Task: estimate the rev-vdW-DF2 result for CH3NCH2* → CH2NCH2* + H* on N/Ti-terminated TiN(100) (remark: not checked against measurements).
Answer: ΔE of reaction with adsorbates at infinite separation 0.83 eV

Q: What does RPBE ΔSCF on r²SCAN+rVV10 geometries give for a C atom (bonded to 3 H and C; 3.8 Å above the adsorbate-free surface's top heavy atom) of intact adsorbed acetylacetone (enol) on Mo(110), with half a layer of O in threefold hollows (2×1) (coverage 0.89 per nm²) (remark: not checked against measurements; at best metastable, as a reacted form is lower; the hole is probably overscreened in this small cell)?
A: The core-level C 1s binding-energy shift (relative to C bonded to 3 H and C in gaseous Hacac, 1.49 Å from its heavy neighbour, after adding the adsorbate-free surface's work function) is -0.57 eV.

Q: What does ωB97M-V//ωB97X-D3(BJ) give for the gas-phase dissociative ionization e⁻ + Si(SiMe3)F2 → SiF2 + SiMe3⁺ + 2 e⁻ (remark: not checked against measurements)?
A: The thermodynamic threshold energy at 0 K is 7.32 eV.

Q: What does r2SCAN give for a Ga atom (with a share of the trapped electrons; neighbours O at 1.84, 1.87, 1.90 and 1.91 Å; nearest metal In at 3.07 Å; 2.26 Å from the defect) at an O vacancy (charge 0; the missing O was bonded to 1 In, 1 Ga and 1 Zn; nearest metals In at 1.8 Å, Zn at 1.9 Å, Ga at 2.3 Å, In at 2.9 Å and In at 3.5 Å) in InGaZnO4 (amorphous) (remark: not checked against measurements; a learned potential made the glass; with the core hole its sign may differ)?
A: The initial-state chemical shift of the Ga 1s binding energy from its mean in the defect-free film is 0.65 eV and the initial-state gallium 1s core-electron binding energy minus that of the same atom without the defect is 0.55 eV.

Q: What does HSE06//r²SCAN+rVV10 give for the reaction HCl(g) → Cl(surface) + 1/2 H2(g) on germanium (100) surface, initially bare with p(2×2) buckled dimers, with 3.1 × 10¹⁴ Cl atoms/cm² adsorbed (periodic surface cell, 1.28 nm² in area) (remark: r2SCAN+rVV10 missed its lab check on metals)?
A: The mean differential reaction energy over the range from zero to this coverage is -1.10 eV.

Task: estimate the optB88-vdW//r²SCAN+rVV10 result for the reaction C4H12NOSi* + H2 → C4H13NOSi + H* at a full inhibitor layer of bis(dimethylamino)dimethylsilane (bound by SiMe2(NMe2)2 + H* → SiC4H12N* + C2H7N; 1.8 per nm²) on amorphous Al2O3 with 7.2 OH per 100 Å² of surface (1.11 nm² of surface per supercell) (remark: r2SCAN+rVV10 missed its lab check on layers' densities and losses; an unconfirmed saddle; one patch of a glass that a learned potential made; the slab has a lower form).
Answer: reaction barrier from the adsorbed state 1.96 eV and ETS − E(separated reactants) 1.85 eV

Task: estimate the HSE06 result for H(i)-F(N) in gallium nitride (lowest-energy configuration for each charge state) (remark: not checked against measurements).
Answer: ΔV_rel (q = +1, EF = EV) 9.2 Å^3, relaxation volume in charge state +1 with the Fermi level at the conduction band minimum 15.3 Å^3, dE_f/dε_∥ ((001) biaxial strain, tension positive, charge state +1, EF = E_VBM) -180 meV/%, strain sensitivity of the defect formation energy under [100] uniaxial tensile stress, signed minimum over orientations (q = +1, Fermi level at VBM) -96 meV/% and formation energy change per unit tensile strain under [100] uniaxial stress, highest value over orientations, q = +1, EF at the valence band maximum -3 meV/%

Task: estimate the r2SCAN result for F at an interstitial site in amorphous In-Ga-Zn oxide (In:Ga:Zn = 2:3:1 at. ratio) (fluoride-type F with nearest neighbors Ga and Zn at 1.88 and 1.97 Å, defect in the -1 state) (remark: a learned potential made the glass).
Answer: highest harmonic wavenumber of the defect with the host atoms frozen 498 1/cm and net Bader charge of that fluorine atom -0.79 e

Task: estimate the optB88-vdW//rev-vdW-DF2 result for the conversion of adsorbed CHC(O)O and adsorbed oxygen into adsorbed CC(O)O and adsorbed OH on Ru(10-15) (remark: not checked against measurements).
Answer: ΔE of reaction with adsorbates at infinite separation -0.21 eV

Task: estimate the HSE06 result for orthorhombic RhHfSi [No. 62] (geometry optimized at the r²SCAN level, axis convention b < a < c).
Answer: ballistic-limit conductance per cross-sectional area, current crossing the (001) plane 0.460 ×10¹⁵ S/m², ballistic-limit conductance per cross-sectional area, current crossing the (100) plane 0.387 ×10¹⁵ S/m², ballistic-limit conductance per cross-sectional area, current crossing the (010) plane 0.457 ×10¹⁵ S/m², ballistic-limit conductance per cross-sectional area, current crossing the (110) plane 0.437 ×10¹⁵ S/m², ballistic-limit conductance per cross-sectional area, current crossing the (101) plane 0.441 ×10¹⁵ S/m² and ballistic-limit conductance per cross-sectional area, current crossing the (011) plane 0.474 ×10¹⁵ S/m²

Task: estimate the scalar-relativistic r²SCAN result for an isolated neutral O–Re atom pair (lowest-energy electronic state found).
Answer: highest occupied molecular orbital (HOMO) energy at r = 0.2 Å -4.07 eV, highest occupied molecular orbital (HOMO) energy at r = 0.25 Å -4.10 eV, highest occupied molecular orbital (HOMO) energy at r = 0.3 Å -3.81 eV, highest occupied molecular orbital (HOMO) energy at r = 0.35 Å -3.36 eV, highest occupied molecular orbital (HOMO) energy at r = 0.4 Å -3.14 eV and highest occupied molecular orbital (HOMO) energy at r = 0.45 Å -3.02 eV

Q: What does rev-vdW-DF2//r²SCAN+rVV10 give for the reaction Si-H* + SiH3(NSi2H6) → Si-NSi2H6* + SiH4 (ligand's swap with surface hydrogen) on H:Si(100)-2×1 with both atoms of every dimer singly terminated (simulation box cross-sectional area: 1.18 nm2) (remark: not checked against measurements)?
A: The E_ads before reaction (negative = bound) is -0.48 eV, the reaction energy with reactants and products at infinite separation is -0.22 eV, the relative energy of the adsorbed product state before desorption (separated reactants = 0) is -0.39 eV and the ΔE for desorption of the volatile product is 0.17 eV.

Task: estimate the PBE0-D3(BJ) result for gaseous [SnF2]2.
Answer: minimum Sn-F distance from the central atom to a ligand 1.939 Å, maximum Sn-F distance between the central atom and its ligands 2.137 Å, IAO charge on the central Sn 1.19 e, net Bader charge on the Sn center 1.53 e and central atom–central atom distance 3.427 Å

Q: What does r²SCAN+rVV10//rev-vdW-DF2 give for the reaction CO2* → CO* + O* on Co/Si-terminated CoSi2(110) (remark: not checked against measurements)?
A: The ΔE of reaction with adsorbates at infinite separation is -1.50 eV.

Q: What does PBEsol + Boltzmann transport with a constant mean free path give for Nb2AlC MAX phase [P63/mmc] (r2SCAN structure) (remark: not checked against measurements)?
A: The transverse orbital magnetoresistance Δρ/ρ at Bλ = 100 T nm (averaged over three axes) is 0.80 %, the transverse orbital magnetoresistance Δρ/ρ at Bλ = 1000 T nm (averaged over three axes) is 27 %, the longitudinal orbital magnetoresistance Δρ/ρ at Bℓ = 100 T nm, averaged over three axes is 0.46 % and the longitudinal orbital magnetoresistance Δρ/ρ at Bℓ = 1000 T nm, averaged over three axes is 12 %.

Q: What does harmonic transition-state theory on RPBE//rev-vdW-DF2 give for the reaction Mo(NH3)Cl* → MoCl* + NH3* on Mo/N-terminated β-Mo2N(001)?
A: The base-10 logarithm of the forward reaction rate constant in s⁻¹ at 200 °C is 2.8, the base-10 logarithm of the forward reaction rate constant in s⁻¹ at 300 °C is 4.5 and the base-10 logarithm of the forward reaction rate constant in s⁻¹ at 400 °C is 5.7.